ScLuO3 (space group C2/m, no. 12) by mBJ -> mean electron mass 1.71 m_e
Y4Ga3AlN8 (space group P3m1, no. 156) by GGA-PBEsol -> mean electron mass 0.25 m_e
TiSi (space group Cmmm, no. 65), uniaxial [001] strain of +1.5% by PET-OMat-S (machine-learned potential) (remark: without LO-TO splitting) -> top optical phonon 356 cm-1
WVS2Te2 (space group P3m1, no. 156) by HSE03 -> net moment 0.2 μB/atom
CaCdAsBr (space group P-6m2, no. 187) by GGA-PBEsol -> energy of formation -0.9 eV/atom
Ba2CaTi3O9 (space group P4/mmm, no. 123), +0.5% (001) biaxial strain by rigid-ion Morse (force field) -> volume 12 Å³/atom
ZrVNiSi2 (space group I-4m2, no. 119) by GGA-PBEsol -> calculated band gap 0.0 eV
Mo3S4Te2, two-dimensional crystal, uniaxial ε = +1.6% along the shortest lattice translation by PBE0@PBE (remark: doubtful) -> ionization energy 5.4 eV
InCu2GaO4 (space group P-3m1) by GGA-PBEsol -> density 6.338 g/cm³, mean distance to the nearest neighbour 1.899 Å, lattice constant a 3.137 Å, lattice constant c 11.54 Å, mean distance from the In site to its 6 nearest neighbours 2.146 Å
KBiHf2O6 (space group I-42m) by r²SCAN -> mean electron mass 0.47 m_e
3C-SiC (space group F-43m, no. 216) by GGA-PBEsol -> Poisson's ratio (Hill average) 0.173, Vickers hardness (empirical estimate) 27.98 GPa, longitudinal speed of sound in a polycrystal 12.11 km/s, transverse speed of sound in a polycrystal 7.612 km/s, elastic Debye temperature 1143 K; vs observed: Poisson's ratio 0.16 (β, cubic, polycrystal, CVD material), microindentation hardness 25.5 GPa (β), longitudinal speed of sound 11.2 km/s (cubic), Debye temperature 1200 K (3C, 300 K); SiC (phase not stated): transverse speed of sound 7.27 km/s
CdZn3SSe3 (space group R3m, no. 160), uniaxial [1-100] strain of -1% by DFT-LDA -> mean electron mass 0.10 m_e
Hf2Nb2Mo2C5 (space group Cm, no. 8) by DFT-LDA -> density of states within about 0.4 eV of the Fermi level 0.359 states/eV per atom
InGa3Se3S (space group P3m1) by PBE+D3(BJ) -> energy of formation -0.5 eV/atom
WMoAsP (space group Pmm2, no. 25) by PET-OMat-S (machine-learned potential) -> volume 15 Å³/atom
GaAl2As3 (space group I-4m2, no. 119), -2% (001) biaxial strain by GFN1-xTB (tight binding) -> volume 22 Å³/atom